Simulation summary

## surface reaction MoO2F2(ads) + H(ads) → MoO2F(ads) + HF(ads) on Mo(110)
rev-vdW-DF2 results
remark: this method puts whole depositions too far uphill
reaction energy (each species adsorbed separately): 1.41 eV

## Si(111), with one F on each top Si atom, etch step (*Si)3SiF + HCl(g) → (*Si)2SiClF + *SiH (HCl breaking the Si-Si back bond), 1.15 nm² cell
RPBE//r2SCAN+rVV10 results
remark: not checked against measurements
adsorption energy before reaction (negative if bound): 0.09 eV
reaction energy (from the separated reactants to the product): 0.59 eV

## gas-phase reaction SeMe(NH2) → SeMe + NH2
PBE0-D3(BJ) results
Se-N distance to the leaving ligand in the reactant: 1.855 Å
total Wiberg-Mayer bond order to the leaving ligand: 0.98
relaxed force constant of the bond that breaks: 278 N/m
Bader charge on the leaving ligand in the reactant: -0.34 e
electronic dissociation energy to unrelaxed fragments: 268 kJ/mol

## the gas-phase dissociation Rh(SiH3)(CO) → Rh(SiH3) + CO
PBE0-D3(BJ)//ωB97X-D3(BJ) results
remark: not checked against measurements
bond dissociation energy at 0 K: 2.22 eV

## freestanding anatase (I41/amd) TiO2 (101) slab with 4 cation layers, (2×1) surface cell of 39 Å², 5 H2O adsorbed per side
PBEsol on r2SCAN+rVV10 geometries results
remark: not checked against measurements; some molecules are loosely bound and turn easily; sensitive to the arrangement of H
magnitude of the difference between its faces' vacuum levels: 0.02 eV

## Cu2LiSi [No. 225]
r2SCAN + Boltzmann transport results
remark: this method missed its lab check
electron mean free path at 295 K, as ρλ over the phonon-limited resistivity: 17.2 nm
current-weighted electron mean free path at 295 K: 18.8 nm

## α-cristobalite SiO2(101) with 4.9 single Si-OH groups per nm², reaction O-WF5* + H2O → O-WF4(OH)* + HF (co-reactant's ligand exchange; following O-H* + WF6 → O-WF5* + HF; the grafted W is bonded to one O of the surface), A = 1.63 nm² per surface cell
transition-state theory on r2SCAN+rVV10 results
remark: this method missed its lab check on barriers
log10 of the rate of crossing the barrier in s⁻¹ (from the gas at 1 Torr, per free site, 100 °C): 0.1
log10 of the rate of crossing the barrier in s⁻¹ (from the gas at 1 Torr, per free site, 200 °C): 0.1
log10 of the rate of crossing the barrier in s⁻¹ (from the gas at 1 Torr, per free site, 300 °C): 0.1
log10 of the rate of crossing the barrier in s⁻¹ (from the gas at 1 Torr, per free site, 400 °C): 0.1
log10 of the rate constant of crossing the barrier in s⁻¹ (from the adsorbed state, 100 °C): 1.9
log10 of the rate constant of crossing the barrier in s⁻¹ (from the adsorbed state, 200 °C): 3.8

## gaseous InHCl2, name: dichlorohydridoindium
PBE0-D3(BJ)//ωB97X-D3(BJ) results
remark: not checked against measurements
vertical ionization energy: 10.96 eV
adiabatic ionization energy: 10.35 eV
vertical electron affinity: 0.49 eV
adiabatic electron affinity: 1.73 eV
anion vertical detachment energy: 2.74 eV

## Si3N4/Si(001) interface, Si atom (bonded to 4 Si at 2.37 to 2.50 Å; 2.4 Å from the defect's centre; 2.3 Å into the Si from the interface) at a Si vacancy with added 2 H (charge -1; spin moment 1 μB; 4.3 Å into the Si from the interface) in a stack
PBEsol ΔSCF on HSE06 geometries results
remark: atoms' shifts narrowly missed their lab check; one small model of the interface; the frozen core made Si's shifts 12% too large in test molecules
initial-state part of the Si 2p shift (relative to the same atom without the defect): -0.14 eV
final-state (screening) part of the Si 2p shift (relative to the same atom without the defect): -0.15 eV

## monoclinic HfO2 [No. 14], ruthenium-for-hafnium substitution, charge +1, spin 3/2, about C1 symmetry, nucleus: Hf with 7 O at 2.03 to 2.22 Å, 3.18 Å from the atom with the most spin
DD-PBE0 on HSE06 geometries results
remark: hardly checked against measurements for such a metal; the isotropic part lacks core polarization
isotropic ¹⁷⁷Hf hyperfine coupling a: 9.20 MHz
axial ¹⁷⁷Hf hyperfine coupling b (A∥ = a + 2b): 0.83 MHz

## clean (100) surface of TiN, reaction [C4H12NSi]* + Mo(NMe2)4 → NMe2* + [C4H12NSi]Mo(NMe2)3* (Mo(NMe2)4 = tetrakis(dimethylamido)molybdenum) at a full inhibitor layer of bis(dimethylamino)dimethylsilane (bound by SiMe2(NMe2)2 → SiC4H12N* + C2H6N*; 1.1 per nm²), less one molecule per cell,, surface cell area 1.78 nm², p = 10 Pa
transition-state theory on optB88-vdW//r2SCAN+rVV10 results
remark: not checked against measurements; from a constrained structure, not a true saddle; with estimated vibrations
log10 of the rate constant of the reaction from the adsorbed state in s⁻¹ (250 °C): -44.3

## CHCHCHCHC(ads) on Ir(211)
r2SCAN+rVV10//rev-vdW-DF2 results
remark: the same calculation in rev-vdW-DF2 missed its lab check
formation energy (against CH4(g) and H2(g)): 4.17 eV

## amorphous In-Ga-Zn oxide (In:Ga:Zn = 4:2:3), O atom (bonded to 1 In, 1 Ga and 1 Zn; 2.06 Å from the defect) at interstitial H (charge +1; as a hydroxyl; nearest metals Zn at 2.3 Å, Zn at 2.4 Å, Zn at 2.4 Å, In at 2.5 Å and Ga at 3.0 Å)
LAK on r2SCAN geometries results
remark: such values missed their lab check; a learned potential made the glass
quadrupole coupling C_Q of ¹⁷O: 4.24 MHz

## surface step W(OH)* + H* → W* + H2O* on the W(110) surface
rev-vdW-DF2 results
remark: this method missed its lab check; the saddle is only one stage's, and another may be higher; DFT didn't follow the whole path
activation barrier from the separately adsorbed reactants: 1.92 eV

## Rh [No. 225], substrate-free layer, 2.29 nm thick, parallel to the (110) plane, 17 monolayers
r2SCAN meta-GGA results
remark: magnetic here, unlike the bulk, perhaps spuriously
relaxed interlayer spacing (layers 1 and 2 from the top): 1.197 Å
relaxed interlayer spacing (layers 2 and 3 from the top): 1.394 Å
relaxed interlayer spacing (layers 3 and 4 from the top): 1.351 Å

## rocksalt SnAs [No. 225]
TASK results
remark: not checked against measurements
Fermi surface area summed over both spins: 31.2 Å⁻²
mean Fermi velocity: 15.9 ×10⁵ m/s
density of states at the Fermi level: 0.291 states/(eV atom)

## ethylenediamine-assisted hydrolysis of the Si–N bond in the silicon nitride cluster model SiF3-N(SiH3)2 in aqueous solution, 3 extra explicit H2O, [etchant] = 1 M, associative pathway
LC-ωPBE-D3(BJ)/SMD//B3LYP-D4 results
remark: this method missed its lab check; the change with temperature is unreliable; ωB97M-V's Si-N barriers are far below those from measured etch rates
log10 of the Eyring rate per bond in s⁻¹ (80 °C, 1 mol/L of etchant): 6.9

## a-InGaZnO4 at a low density of 5.24 g/cm³, O atom (bonded to 1 In, 1 Ga and 1 Zn; 3.63 Å from the defect) at an O vacancy (charge +2; the missing O was bonded to 1 Ga and 3 Zn; nearest metals Zn at 1.8 Å, Ga at 2.0 Å, Zn at 2.8 Å, Zn at 2.8 Å and In at 3.5 Å)
LAK on r2SCAN geometries results
remark: such values missed their lab check; a learned potential made the glass; includes a lasting rearrangement of the glass
quadrupole coupling C_Q of ¹⁷O: 4.57 MHz

## gas-phase dissociative ionization e⁻ + AlMe2(OSiMe3) → AlMe(OSiMe3) + CH3⁺ + 2 e⁻
PBE0-D3(BJ)//ωB97X-D3(BJ) results
remark: not checked against measurements
thermochemical threshold energy at 0 K: 13.38 eV

## amorphous SiOCN with 11% H (modelled as Si40O40N18C10H14), one Ar atom
rev-vdW-DF2 on r2SCAN+rVV10 geometries results
remark: not checked against measurements; the glass is a bond-switching model
barrier to permeation (highest point of the easiest path through the glass, relative to the free gas, median over 5 cells): 1.18 eV
barrier to diffusion (highest point of the easiest path through the glass, relative to the lowest site, median over 5 cells): 1.45 eV

## Al2Mo3C [No. 213], r2SCAN-relaxed structure
r2SCAN + spin-orbit coupling + Boltzmann transport with a constant relaxation time results
remark: the same calculation in r2SCAN missed its lab check on Hall coefficients for a constant mean free path
ordinary weak-field Hall coefficient at 295 K (negative if electron-like): 10.8 ×10⁻¹⁰ m³/C

## a free-standing (010) film of 6 cation layers cut from monoclinic (P21/c) Hf0.5Zr0.5O2, Hf and Zr in alternate planes, with 4 H2O taken up on each face per 27 Å² cell
HSE06 on r2SCAN+rVV10 geometries results
remark: not checked against measurements; some molecules are loosely bound and turn easily; sensitive to the arrangement of H; the k-mesh can miss a band edge
electron affinity (from the bulk band edge, face with the higher vacuum level): 2.24 eV
electron affinity (from the bulk band edge, face with the lower vacuum level): 1.02 eV

## gaseous NbS, name: niobium monosulfide
r2SCAN-D4//ωB97X-D3(BJ) results
remark: not checked against measurements
vertical ionization energy: 7.58 eV
adiabatic ionization energy: 7.59 eV
vertical electron affinity: 0.96 eV

## gas-phase reaction TiCp2Cl2 → TiCp2Cl + Cl
PBE0-D3(BJ) results
Ti-Cl distance to the leaving ligand in the reactant: 2.319 Å
total Wiberg-Mayer bond order to the leaving ligand: 0.79
relaxed force constant of the bond that breaks: 143 N/m
Bader charge on the leaving ligand in the reactant: -0.64 e
electronic dissociation energy to unrelaxed fragments: 359 kJ/mol

## the gas-phase dissociation HfCpBr2⁺ → HfCpBr + Br⁺
ωB97M-V//ωB97X-D3(BJ) results
remark: not checked against measurements; a ground state's spin is unsure; spin-contaminated
dissociation energy at 0 K: 9.46 eV

## gaseous CoCl(CO)3, name: tricarbonylchlorocobalt
B2GP-PLYP-D3(BJ)//ωB97X-D3(BJ) results
remark: not checked against measurements; a ground state's spin is unsure
vertical ionization energy: 9.49 eV
adiabatic ionization energy: 8.97 eV

## reaction TaI5* + SiI3* → TaI4* + SiI4* on the Si-terminated TaSi2(10-12) surface
harmonic transition-state theory on optB88-vdW//rev-vdW-DF2 results
remark: the same calculation in rev-vdW-DF2 missed its lab check on barriers; close to its periodic image, so may depend on the cell's size; a lower path, on which other bonds change too, may exist; the barrier may be far too high, as the path may not begin at the reactant's lowest pose; further bonds break past the saddle
log10 of the forward rate constant in s⁻¹ (200 °C, per site at unit coverages): 6.1
log10 of the forward rate constant in s⁻¹ (300 °C, per site at unit coverages): 7.3
log10 of the forward rate constant in s⁻¹ (400 °C, per site at unit coverages): 8.1
log10 of the backward rate constant in s⁻¹ (300 °C, per site at unit coverages): 10.0

## gas-phase dissociative ionization e⁻ + InMe3(PH3) → InMe3 + PH3⁺ + 2 e⁻
ωB97M-V//ωB97X-D3(BJ) results
remark: not checked against measurements
thermochemical threshold energy at 0 K: 10.12 eV

## a-In–Ga–Zn–O with cation ratio In:Ga:Zn = 10:1:1, O atom (bonded to 2 In and 1 Ga; 3.10 Å from the defect) at an O vacancy holding one H (charge +1; as H on metal; the missing O was bonded to 3 In; nearest metals In at 1.8 Å, In at 2.2 Å, In at 2.3 Å, In at 3.2 Å and In at 3.6 Å)
r2SCAN meta-GGA results
remark: such values missed their lab check; a learned potential made the glass
quadrupole coupling C_Q of ¹⁷O: 4.59 MHz
field-gradient asymmetry η: 0.68

## ReCl3 + O⁻ channel of DEA to gaseous ReOCl3
r2SCAN-D4//ωB97X-D3(BJ) results
remark: not checked against measurements
thermochemical threshold energy at 0 K: 5.13 eV

## Sb-doped Ge (Fd-3m, 8.1×10²⁰ cm⁻³, 1.85 at.% substitutional Sb), periodic neutral impurities, r2SCAN lattice of the undoped host, spin-orbit coupling neglected, conduction band minimum taken at the L point
LAK on r2SCAN geometries results
remark: not checked against measurements
number of free electrons per dopant: 1

## amorphous Si3N4 surface with 4.3 NH2 nm⁻² and 4.3 NH nm⁻², reaction N-H* + MoO2Cl2 → N-MoO2Cl* + HCl at a full inhibitor layer of phenol (bound by phenol → C6H5O* + H*; 1.7 per nm²), A = 1.16 nm² per cell
HSE06-D3(BJ)//r2SCAN+rVV10 results
remark: not checked against measurements; its edge-sharing tetrahedra may be unusually reactive; one patch of a glass that a learned potential made; the slab has a lower form
transition-state energy (relative to the separated reactants): -0.30 eV
activation barrier (from the adsorbed state): 1.25 eV
reaction energy (from the separated reactants to the adsorbed products): -0.64 eV
reaction energy (from the separated reactants to the separated products): -0.18 eV